Computed values

HSEsol gives a neutral V$_\text{Zr}$ center (site 2 of 2) in a sheet of HfZr$_{2}$S$_{3}$Se$_{3}$ (27-atom simulation cell) (remark: doubtful) a VBM depth below vacuum of 6.87 eV.
GGA-PBEsol predicts that a neutral V$_\text{Rh}$ center (4-fold site) in Y$_{2}$Rh$_{3}$GaGe$_{4}$ (space group #115) (30-atom cell, μ$_{i}$ = μ$_{i}$(pure element)) has a formation energy of 1.47 eV.